Simulation summary

Formula  Space group  Functional  E_form [eV per atom]
Ba5Sb2P  C2/c  r2SCAN+rVV10  -1.2
La6SnTe7  P21  r2SCAN+rVV10  -1.8
TlGd4Al3Ta2O16  Pc  r2SCAN+rVV10  -3.4
ScIn5Al6O18  Cm  DFT-r2SCAN  -2.7